With PBE0@PBE, we obtain for the hexagonal diamond silicon (10-10) surface (P63/mmc, hexagonal) (H-capped slab of thickness 6.7 Å) (remark: doubtful: differences from other cells or methods may come from unequal k-meshes, smearings or other settings) an E_vac − E_VBM of 5.44 eV.
Calculations on the (11-20) surface of CdZnTe2 (P3m1) (4.5 Å film) with PBE yield an E_vac − E_VBM of 5.62 eV.
With PBE0@PBE, we obtain for the (010) facet of Y2O3 (yttrium(III) oxide) (Pccn, orthorhombic) (thickness t = 6.1 Å) an E_vac − E_VBM of 7.31 eV.
With HSE06@PBE, we obtain for the LiSbSe2 (010) surface (Cm, monoclinic) (thickness t = 11.2 Å) an E_vac − E_VBM of 4.75 eV.